Task: estimate the HSE06 result for the (110) surface of NaBi3O4Br2 (space group Amm2) (3.9 Å film).
Answer: calculated lowest direct bandgap 3.741 eV

Q: What does r²SCAN+SOC give for the neutral Fᵢ defect in AgHgF₆ (space group P1̄, triclinic) (32-atom simulation cell, with respect to the elemental phases) (remark: doubtful: it includes the strain energy of another functional's geometry)?
A: The formation energy is 0.43 eV.

Task: estimate the r2SCAN result for the neutral V_Y defect in YTiAu₆ (space group Pmm2, orthorhombic) (32-atom simulation cell, with respect to the elemental phases).
Answer: formation energy 3.93 eV

Task: estimate the r2SCAN result for MgYAu₂ (space group P6₃/mmc, hexagonal).
Answer: calculated band gap 0.00 eV

Q: What does SG4 give for Hf3Nb2Mo3C4 (space group P3m1)?
A: The E_form is -0.25 eV per atom.

Task: estimate the optB88-vdW result for KScSe₂(112̄0) surface (space group R3m, rhombohedral) (t_film = 13.8 Å) (remark: doubtful: it includes the strain energy of another functional's geometry).
Answer: E_surf 0.64 J m-2

Task: estimate the r²SCAN+D3(BJ) result for the neutral Oᵢ defect in PtSTe (space group C2/m, monoclinic) (36-atom simulation cell, with respect to the elemental phases).
Answer: formation energy -0.79 eV

Task: estimate the PET-MAD-S 1.6 (machine-learned potential) result for SrCa₃Zr₄O₁₂ (space group Pm, monoclinic).
Answer: volume per atom 13.1 Å^3/atom

Task: estimate the HSE06 result for the (101) surface of Ba3In2O4S2 (space group I4/mmm) (12.7 Å film).
Answer: E_surf 0.69 J m-2

Task: estimate the r²SCAN+SOC result for Mg₂Ru₂Sn(100) surface (space group P4/mbm, tetragonal) (t_film = 6.6 Å) (remark: doubtful: it includes the strain energy of another functional's geometry).
Answer: E_surf 1.54 J m-2

Task: estimate the r2SCAN result for the neutral Ti_Pd defect (site 1 of 4) in Mg₂TiPd₉ (space group P4/mmm, tetragonal) (cell size N_atoms = 48).
Answer: density of states within about 0.4 eV of the Fermi energy 0.684 states/eV per atom

Q: What does Stillinger-Weber (force field) give for ZnCd₂Hg₂Se₂Te₃ (space group Cm, monoclinic)?
A: The B0 is 49 GPa.

Task: estimate the TM result for Ca₃Rh(100) surface (space group Pnma, orthorhombic) (t_film = 7.6 Å) (remark: doubtful).
Answer: density of states within about 0.2 eV of the Fermi energy 0.720 states/eV per atom

Task: estimate the r2SCAN result for the neutral V_Mo defect (14-fold site) in Zr₂Mo₃Si₄ (space group P2₁/c, monoclinic) (cell size N_atoms = 36).
Answer: density of states within about 0.4 eV of the Fermi energy 0.499 states/eV per atom

Task: estimate the r²SCAN+rVV10 result for the Cu_Co defect in W₂IrCo (space group P4/mmm, tetragonal) (1 in every 8 substituted).
Answer: density of states within about 0.4 eV of the Fermi energy 0.510 states/eV per atom

Q: What does PET-OMat-S+D3(BJ) (machine-learned potential) give for Na2BaSiSe4 (space group I-42m)?
A: The elastic stiffness coefficient c11 is 61.27 GPa, the elastic stiffness coefficient c12 is 19.89 GPa, the elastic stiffness coefficient c13 is 18.52 GPa, the elastic stiffness coefficient c33 is 45.86 GPa and the elastic stiffness coefficient c44 is 11.90 GPa.

Q: What does PBEsol give for the neutral V_Se defect (5-fold site) in K₂Se₅ (space group C2/m, monoclinic) (supercell of 28 atoms, under potassium-rich conditions)?
A: The formation energy is -0.18 eV.

Task: estimate the r2SCAN result for the neutral Mo_Pt defect in Mo₆PtNi (space group P4/mmm, tetragonal) (cell size N_atoms = 32).
Answer: average outward relaxation of the first-neighbor shell around the defect 0.018 Å and greatest distance moved by any host atom 0.044 Å

Q: What does r2SCAN give for the Cl_Te defect in Ga₂Se₂Te (space group I4₁md, tetragonal) (1 in every 8 substituted)?
A: The substitutional energy is 0.31 eV.

Q: What does rev-vdW-DF2 give for ordered W₀.₅Mo₀.₅Pt₂ (space group P4/mmm, tetragonal)?
A: The density of states within about 0.2 eV of the Fermi energy is 0.656 states/eV per atom.

Q: What does SG4 give for Rb4K2AsP (space group C2/m)?
A: The E_form is -0.17 eV per atom.

Task: estimate the r2SCAN result for the Pt_Sn defect in Cd₂SnO₄ (space group Pbam, orthorhombic) (1 in every 4 substituted).
Answer: length of lattice vector a 5.581 Å, unit cell dimension b 9.908 Å, unit-cell parameter c 3.184 Å, average nearest-neighbor distance at the 6-coordinate dopant site 2.035 Å and relative variation of the volume per atom -0.873 %

Q: What does DD-r²SCANH give for YScGa₂N₄ (space group P2/m, monoclinic)?
A: The calculated maximum bandgap in the neighbourhood of the Fermi energy is 2.680 eV and the calculated electronic gap between occupied and empty levels is 2.680 eV.

Task: estimate the r2SCAN result for Ca₂LaInSeS₃ (space group Pm, monoclinic) (remark: doubtful: the gap is so narrow that the bands may be crossed or inverted).
Answer: calculated band gap 0.08 eV

Q: What does HSEsol give for the neutral V_Te defect (next to 3 In) in a sheet of InSbSeTe₂ (cell size N_atoms = 35)?
A: The calculated maximum bandgap in the neighbourhood of the Fermi energy is 0.924 eV.

Q: What does HSE06 give for Sc₂ZrN₃(001) surface (space group Immm, orthorhombic) (t_film = 14.3 Å)?
A: The work function φ is 2.11 eV.

Task: estimate the HSE06 result for W substituting for Nb in A15 Nb3Pt (space group Pm-3n) (1 in 24) (remark: doubtful: it includes the strain energy of another functional's geometry).
Answer: substitutional energy 0.80 eV

Task: estimate the PBEsol result for VCr₅ (space group Cmmm, orthorhombic).
Answer: density of states within about 0.4 eV of the Fermi energy 0.622 states/eV per atom

Q: What does EV93 give for the (010) surface of Y2RhSi2 (space group C2/m) (8.3 Å film)?
A: The density of states within about 0.2 eV of the Fermi energy is 0.733 states/eV per atom.

Q: What does PBEsol give for the Ti_V defect (9-fold site) in MgV₄O₁₀ (space group Amm2, orthorhombic) (1 in every 12 substituted)?
A: The substitutional energy is -1.93 eV.

Q: What does r2SCAN give for K₂CdSnS₄(100) surface (space group I4̄, tetragonal) (t_film = 7.2 Å)?
A: The E_surf is 0.26 J m-2.

Q: What does MS0 give for Sr₂CdPAs(110) surface (space group Cmc2₁, orthorhombic) (t_film = 12.6 Å)?
A: The ionization potential (IP) is 2.80 eV.